| Crystal | Symmetry | Case | Theory | Remark | Result |
|---|---|---|---|---|---|
| WGe₂ | Pnma, #62 | (103) surface plane | r2SCAN | - | work function 4.60 eV |
| double perovskite Ba₂ZnMoO₆ | - | - | an optimally tuned hybrid (PBE-based, with a spin-orbit correction) | - | calculated excess of the least direct gap over the band gap, by the optimally tuned hybrid 0.09 eV |
| InNb₃O₉ | P2₁, #4 | - | r2SCAN+rVV10 | - | volume 11.9 Å³/atom |
| Cs₂MnS₂ | Ibam, #72 | - | r2SCAN | - | largest atomic moment 4.11 μB; magnetisation 0.00 T; lead of parallel spins over the best other order -149 meV per magnetic atom |
| Ti2AlN | P63/mmc | - | r2SCAN | - | elongation of the equilibrium shape 1.29; flatness of the equilibrium shape 1; share of the equilibrium shape on its main form of face 44 %; mean surface energy of the equilibrium shape 2.093 J/m²; formation energy of a 5 nm particle -1.069 eV per atom; sphericity of the equilibrium shape 0.93 |
| SrPb₂(BO₃)₂ | P3̄, #147 | - | r2SCAN+rVV10 | - | density 5.54 g/cm³; energy above competing phases 33 meV/atom; cohesive energy 5.73 eV/atom |
| In₃Te₂ | R3̄m, #166 | (011̄2) surface plane | r2SCAN+rVV10 | - | work function 4.26 eV |
| Fe4Rh3 | C2/m | (310) surface | r2SCAN | - | surface energy 2.39 J/m2 |
| PbMg₁₅Te₈S₈ | C2, #5 | (201) surface plane | r2SCAN | - | surface energy 0.45 J/m2 |
| ZnGa₃ON₃ | P1, #1 | - | HSE06 | - | volume 11.5 Å³/atom |
| Pd₂CuGa₆ | P3̄m1, #164 | - | r2SCAN | - | density 7.63 g/cm³; energy above competing phases 10 meV/atom; cohesive energy 3.57 eV/atom; states at Fermi level 0.30 per eV per atom |
| Li₂BaSiS₄ | I4̄2m, #121 | (110) surface plane | r2SCAN | - | surface energy 0.53 J/m2 |
| ordered Ag₂Te₀.₅Se₂.₅ | P1̄, #2 | - | r2SCAN | - | formation energy -0.04 eV/atom |
| B2 AuZn | Pm3̄m, #221 | neutral V_Zn center | r2SCAN | - | change of the net moment by a vacancy 0.00 μB |
| ordered In₀.₂Al₀.₈Sb | Imm2, #44 | - | r2SCAN | - | volume 30.5 Å³/atom |
| Hf₃CuGa₃ | C2/m, #12 | (001) surface plane | r2SCAN | - | work function 4.61 eV |
| Er₄Sb₃Se | I4/mmm, #139 | (100) surface plane | r2SCAN | on (100), next to Er and Sb | barrier to splitting adsorbed H2 in r2SCAN 1.52 eV; barrier to splitting gaseous H2 in r2SCAN 1.307 eV; transition-state energy for splitting H2 in r2SCAN 1.31 eV |
| calcite-type VBO₃ | - | - | r2SCAN+U+rVV10 | - | bulk modulus 210 GPa |
| InGa2AlO6 | C2/c | - | the study of doping limits (r2SCAN, against HSE06's band edges) | - | n-type doping limit below the conduction-band bottom -0.71 eV |
| LaNiGa | P21/c | - | r2SCAN+rVV10 | - | bulk modulus 68 GPa |
| HeHf₁₆ | P3m1, #156 | spin-paired calculation | r2SCAN | - | density 13.01 g/cm³; cohesive energy 5.80 eV/atom; states at Fermi level 0.84 per eV per atom |
| β-SiB₃ | - | Fe_Si center | r2SCAN, against HSE06's band edges | - | defect's donor level, below the conduction-band bottom 1.57 eV; defect's acceptor level, above the valence-band top 1.24 eV; defect's deepest level, from the nearer band edge 0.94 eV |
| Sc2CuSe | Cmcm | (010) surface | r2SCAN | - | work function 3.58 eV |
| MgSb4O8 | P-1 | - | r2SCAN | - | volume 14.4 Å³/atom |